Computed values

When Y3Mg3AgAl2 [P-62m] is calculated with r2SCAN, the D(E_F) is 0.42 per eV per atom.
When Sc4AgGa2Al [R-3m] is calculated with r2SCAN, the elastic stiffness constant C11 is 161 GPa, the elastic stiffness constant C12 is 55.3 GPa, the elastic stiffness constant C13 is 39.0 GPa, the elastic stiffness constant C33 is 177 GPa, the elastic stiffness constant C44 is 32.1 GPa and the elastic stiffness constant C14 is -29.1 GPa.